DFT results

| Crystal | Symmetry | Functional | Mean atomic volume [Å³ per atom] |
|---|---|---|---|
| titanium nickel silicide TiNiSi4 | R-3m, no. 166 | PBE | 15.0 |